Task: estimate the r²SCAN on HSE06 geometries result for the Ba_Hf–W_Hf center in monoclinic HfO2 (P21/c) (charge -1, spin 1/2, about C1 symmetry, nucleus: Hf with 7 O at 2.06 to 2.19 Å, 3.24 Å from the atom with the most spin) (remark: hardly checked against measurements for such a metal; the isotropic part lacks core polarization).
Answer: ¹⁷⁷Hf isotropic hyperfine parameter a_iso 35.8 MHz and dipolar ¹⁷⁷Hf hyperfine coupling constant T (A∥ = a_iso + 2T) 1.16 MHz

Q: What does r²SCAN on HSE06 geometries give for Ti on Hf's site next to a vacancy of O in HfSiO4 (I41/amd) (charge -1, spin 1/2, about Cs symmetry, nucleus: Hf with 7 O at 2.09 to 2.27 Å, 3.63 Å from the atom with the most spin) (remark: hardly checked against measurements for such a metal; the isotropic part lacks core polarization)?
A: The ¹⁷⁷Hf isotropic hyperfine parameter a_iso is -2.13 MHz and the dipolar ¹⁷⁷Hf hyperfine coupling constant T (A∥ = a_iso + 2T) is -0.12 MHz.

Task: estimate the hybrid DFT (HSE06) result for the Al_Zr–F_O center in ordered Hf0.5Zr0.5O2 (Pc) (polar orthorhombic phase, Hf and Zr in alternate (001) planes, charge +1, spin 1/2, on the O site with 2 Hf and 1 Zr at a mean 2.11 Å, about C1 symmetry, nucleus: Hf with 7 O at 2.05 to 2.29 Å, 3.64 Å from the atom with the most spin) (remark: a lower, rearranged state exists; the isotropic part lacks core polarization).
Answer: ¹⁷⁷Hf isotropic hyperfine parameter a_iso -3.96 MHz and dipolar ¹⁷⁷Hf hyperfine coupling constant T (A∥ = a_iso + 2T) 0.33 MHz